Formula	Symmetry	System	Method	Energy of cleavage [J/m2]
WMoS<sub>3</sub>Se	Cm	free-standing 2D crystal, 2L	SevenNet-0+D3(BJ) (machine-learned potential)	0.52